Simulation summary

Within PBEsol, the (100) facet of GdCu2Ge2 [I4/mmm] (8.1 Å thick layer) is found to have an avg. NN distance rNN of 2.508 angstrom, a height difference between the highest and lowest nuclei in the film of 6.503 angstrom and a smallest interatomic separation of 2.360 angstrom. The (001) facet of YNi2Zn [Pmma] (6.5 Å thick layer) was studied in r²SCAN, where its avg. NN distance rNN equals 2.487 angstrom, its height difference between the highest and lowest nuclei in the film equals 4.277 angstrom and its smallest interatomic separation equals 2.425 angstrom. The (100) surface of YPdAs [Pnma] (3.5 Å film) was studied in r²SCAN, where its avg. NN distance rNN equals 2.587 angstrom, its height difference between the highest and lowest nuclei in the film equals 2.434 angstrom and its smallest interatomic separation equals 2.518 angstrom. Within r²SCAN, the (100) surface of LaSnO [P4/nmm] (10.1 Å film) is found to have an avg. NN distance rNN of 2.533 angstrom, a height difference between the highest and lowest nuclei in the film of 8.205 angstrom and a smallest interatomic separation of 2.262 angstrom. Within r²SCAN, the (11-20) facet of RbSnInCl6 [P312] (3.5 Å thick layer) is found to have an avg. NN distance rNN of 2.504 angstrom, a height difference between the highest and lowest nuclei in the film of 3.089 angstrom and a smallest interatomic separation of 2.378 angstrom. The (100) facet of AgCd2AlSe4 [I-42m] (15.0 Å thick layer) was studied in HSE06, where its avg. NN distance rNN equals 2.468 angstrom, its height difference between the highest and lowest nuclei in the film equals 15.44 angstrom and its smallest interatomic separation equals 2.331 angstrom. The (11-20) surface of ZrFeSb [P63mc] (10.8 Å film) was studied in r²SCAN, where its avg. NN distance rNN equals 2.657 angstrom, its height difference between the highest and lowest nuclei in the film equals 9.129 angstrom and its smallest interatomic separation equals 2.596 angstrom. Within HSE06, the (010) surface of KAuCdS2 [P2/c] (16.0 Å film) is found to have an avg. NN distance rNN of 2.554 angstrom, a height difference between the highest and lowest nuclei in the film of 15.29 angstrom and a smallest interatomic separation of 2.313 angstrom. The (100) surface of Ag4Cu [I4/m] (9.5 Å film) was studied in r²SCAN, where its avg. NN distance rNN equals 2.746 angstrom, its height difference between the highest and lowest nuclei in the film equals 8.808 angstrom and its smallest interatomic separation equals 2.715 angstrom. The (10-10) facet of ZrRhGa [P-62m] (12.5 Å thick layer) was studied in r²SCAN, where its avg. NN distance rNN equals 2.628 angstrom, its height difference between the highest and lowest nuclei in the film equals 10.69 angstrom and its smallest interatomic separation equals 2.570 angstrom. The (11-20) facet of TaFeB4 [P6/mmm] (9.3 Å thick layer) was studied in r²SCAN, where its avg. NN distance rNN equals 1.933 angstrom, its height difference between the highest and lowest nuclei in the film equals 7.711 angstrom and its smallest interatomic separation equals 1.749 angstrom. A (001) surface slab of La2Au4Ag3 (ca. 7 Å thick, in the ordered crystal's own setting, outermost Au sites occupied by Pt) was studied in PBEsol, where its avg. NN distance rNN equals 2.829 angstrom, its vertical distance between the top and bottom atoms equals 4.802 angstrom and its nearest-neighbour distance from a substitution site to the rest of the slab equals 2.754 angstrom. The (010) facet of Ge6TeSe5 [Cm] (17.8 Å thick layer) was studied in r²SCAN, where its avg. NN distance rNN equals 2.547 angstrom, its height difference between the highest and lowest nuclei in the film equals 15.82 angstrom and its smallest interatomic separation equals 2.390 angstrom. Within r²SCAN, the (10-11) facet of Nb7Mn6 [R-3m] (8.4 Å thick layer) is found to have an avg. NN distance rNN of 2.598 angstrom, a height difference between the highest and lowest nuclei in the film of 8.241 angstrom and a smallest interatomic separation of 2.491 angstrom. Within r²SCAN, the (001) surface of CaIn3Bi2 [C2/c] (13.2 Å film) is found to have an avg. NN distance rNN of 3.098 angstrom, a height difference between the highest and lowest nuclei in the film of 11.71 angstrom and a smallest interatomic separation of 2.947 angstrom. A (111) surface slab of Pd6Zn2B (ca. 9 Å thick, in the ordered crystal's own setting, outermost Pd sites occupied by Pt) was studied in PBEsol, where its avg. NN distance rNN equals 2.205 angstrom, its vertical distance between the top and bottom atoms equals 6.934 angstrom and its nearest-neighbour distance from a substitution site to the rest of the slab equals 2.036 angstrom.